Within DFT-r2SCAN, the cesium copper cadmium fluoride Cs3CuCd2F9 (space group C2/m, #12) is found to have an electron effective mass m_e* along the b direction of 4.2 mₑ and an effective mass m_n* for electrons 18° away from [101] of 11 mₑ. Within r2SCAN+U, Mn4OF8 (space group Cc) is found to have a mean atomic volume of 13.7 Å³/atom. Within r2SCAN+rVV10, Ga2GeBi (space group I-42d) is found to have a Fermi-level DOS projected onto Ga 4s orbitals (per eV per Ga atom) of 0.017, a Fermi-level DOS projected onto Ga 4p orbitals (per eV per Ga atom) of 0.34, a Fermi-level DOS projected onto Ge 4s orbitals (per eV per Ge atom) of 0.009, a Fermi-level DOS projected onto Ge 4p orbitals (per eV per Ge atom) of 0.56, a Fermi-level DOS projected onto Bi 6s orbitals (per eV per Bi atom) of 0.006 and a Fermi-level DOS projected onto Bi 6p orbitals (per eV per Bi atom) of 0.75. MgNi3In2 intermetallic (space group Cmmm, #65) was studied in DFT-r2SCAN, where its interband contribution to ε_2 at 3 eV equals 9.0 and its interband contribution to ε_2 at 5 eV equals 10. BaSrCu2 (space group P-6m2) was studied in r2SCAN+rVV10, where its mean Bader basin volume V_Bader of Ba equals 40.5 Å^3, its mean Bader basin volume V_Bader of Sr equals 39.0 Å^3 and its mean Bader basin volume V_Bader of Cu equals 25.5 Å^3. Hf2PdGa2 intermetallic (space group P4/mbm, #127) was studied in DFT-r2SCAN, where its ⟨q_Bader⟩(Hf) equals 1.44 e, its ⟨q_Bader⟩(Pd) equals -1.21 e and its ⟨q_Bader⟩(Ga) equals -0.84 e. Within DFT-r2SCAN, ZrSrGeO5 (space group C2/c, #15) is found to have a C44 of 34.4 GPa, a C55 of 77.9 GPa, a C66 of 43.5 GPa, a C15 of 45.6 GPa, a C25 of 6.5 GPa and a C35 of -16.8 GPa. Within DFT-r2SCAN, BaMg7Ag5 intermetallic (space group Imm2, #44) is found to have a perceptual lightness L* of 90, a CIELAB a* (+ red, − green) of 2, a CIELAB b* of 7 and a chroma (C*_ab) of 7.